Computed values

With GGA-PBEsol, we obtain for NaSbTe2 [R3m] an E_form of -0.42 eV per atom. Calculations on Sn3Pb3Si2 [P3m1] ((0001) biaxial strain, ε = +0.5%) with PET-OMat-S (machine-learned potential) yield a lowest zone-center optical phonon frequency (negative if imaginary) of 18.03 1/cm. Calculations on AuAgIn [P4/nmm] with r²SCAN yield an E_form of -0.11 eV per atom. Calculations on Zr6CdGa [Pm-3] with SevenNet-l3i5 (machine-learned potential) yield a mean atomic volume of 21.6 Å³ per atom. With GGA-PBEsol, we obtain for CaHgC4N4S4 [I-4] (remark: doubtful: two programs disagree under PBEsol) a directional harmonic mean hole mass ⟨1/m_h*⟩⁻¹ of 3.773 m_e. Calculations on CdHg3Te4 [R3m] with revM06 yield a computed minimum vertical band gap of 1.363 eV. Calculations on MgHg3S2Se2 [Fmm2] with GGA-PBEsol yield a lowest zone-center optical phonon frequency (negative if imaginary) of 24.30 1/cm, an average κ_L at 300 K of 0.799 W/(m·K) and an average lattice thermal conductivity of the isotopically pure crystal at 300 K of 0.802 W/(m·K). With r²SCAN, we obtain for CdMg2S3 [P3m1] a computed band-gap energy of 2.69 eV. With r²SCAN+D3(BJ)-ATM, we obtain for ScZrZn [P4/nmm] (cell parameters taken from ScZrAl) a density of electronic states g(E) within roughly 0.2 eV on either side of the Fermi level of 1.060 states/eV per atom. With PBEsol+D3(BJ)+U, we obtain for Mg2CdZnTe4 [I-42m] a mean atomic volume of 30.9 Å³ per atom. With vdW-DF3-opt1, we obtain for LiCu2SbS4 [I-42m] a mean atomic volume of 19.8 Å³ per atom. With r²SCAN, we obtain for Hf3ZrN2 [Amm2] (cell parameters taken from ZrTi3N2) (remark: without LO-TO splitting) a top zone-centre optical mode of 773 1/cm. Calculations on CdAlBiTe [R3m] with mBEEF yield a mean atomic volume of 33.5 Å³ per atom. Calculations on Na2LiSe3 [Cm] with GGA-PBEsol yield a directional harmonic mean hole mass ⟨1/m_h*⟩⁻¹ of 1.071 m_e, a Voigt–Reuss–Hill shear modulus of 7.41 GPa, a Hill-averaged Young's modulus of 19.71 GPa, a Poisson's ratio (Voigt–Reuss–Hill average) of 0.329 and a polycrystalline longitudinal sound velocity of 2.983 km s⁻¹. Calculations on HgSnBiAs [I212121] with DFT-LDA (remark: without LO-TO splitting) yield a top zone-centre optical mode of 197 1/cm. Calculations on GeSi4C [Imm2] with LDA+SOC (remark: doubtful: it includes the strain energy of another functional's geometry) yield an E_form of 0.30 eV per atom. With r²SCAN+D3(BJ), we obtain for HgIn2Te2Se2 [P2] a mean atomic volume of 32.2 Å³ per atom. With r²SCAN, we obtain for BaCoPtP2 [I-4m2] a mean atomic volume of 19.7 Å³ per atom. Calculations on Nb3W5 [Pmm2] with r²SCAN yield a ρ(300 K) of 47.3 μΩ-cm. With GGA-PBEsol, we obtain for Zn3SSeTe [Cm] (+1.12% [001]/[010] shear strain) (remark: without LO-TO splitting) a top zone-centre optical mode of 303 1/cm. With MS-B86bl, we obtain for Cs2ZnSi [Cmcm] a CBM effective mass of 0.62 m_e. Calculations on monoclinic InSe (+2.25% [010]/[100] shear strain) with r²SCAN50 yield a computed band-gap energy of 3.76 eV. Experiment gives unstrained InSe (γ, R3m) a band gap of 1.29 eV. Calculations on SbTe5 [P2/m] with revTPSS (remark: doubtful: it includes the strain energy of another functional's geometry) yield an E_form of 0.00 eV per atom. Calculations on Ag2SiSe3 [C2/c] with GGA-PBEsol yield a mean atomic volume of 24.3 Å³ per atom. With HSE, we obtain for TaNbP2 [Pmm2] ((010) biaxial strain, ε = -0.75%) a computed band-gap energy of 0.00 eV. With G0W0+BSE, we obtain for Cs2RbInF6 [Fm-3m] an E_b (lowest direct exciton) of 2.037 eV, a lowest bright exciton energy of 7.774 eV and a refractive index at λ = 589 nm from the Bethe–Salpeter equation of 1.493. Calculations on TaWV2P4 [Fmm2] with GGA-PBEsol (remark: without LO-TO splitting) yield a top zone-centre optical mode of 429 1/cm. With HSE12, we obtain for CdHgS2 [C2] a computed band-gap energy of 1.95 eV. Calculations on K2SeO4 [I4/mmm] with DFT-LDA (remark: doubtful: it includes the strain energy of another functional's geometry) yield an E_form of -1.31 eV per atom. Experiment gives K2SeO4 (Pnma) a formation enthalpy of -1112.5 kJ/mol (298.15 K, derived from Gibbs energy and entropy). With GGA-PBEsol, we obtain for AuBiO4 [I-4] (remark: doubtful: the cell is unstable against strain in DFT) an elastic stiffness c11 of 81.62 GPa, an elastic stiffness c12 of -12.29 GPa, an elastic stiffness c13 of 29.05 GPa, an elastic stiffness c33 of 41.81 GPa and an elastic stiffness c44 of 6.90 GPa. Calculations on Ba2ZnSi [R3m] with GGA-PBEsol yield a lowest zone-center optical phonon frequency (negative if imaginary) of 54.89 1/cm, a basal-plane ρ_e-ph at 300 K of 66.51 μΩ-cm, a c-axis ρ_e-ph at 300 K of 88.16 μΩ-cm, a dimensionless electron–phonon coupling λ_el-ph of 0.358 and an electron MFP at 300 K of 5.375 nm. With optB86b-vdW, we obtain for TiMoN [P4/nmm] a density of electronic states g(E) within roughly 0.2 eV on either side of the Fermi level of 0.632 states/eV per atom.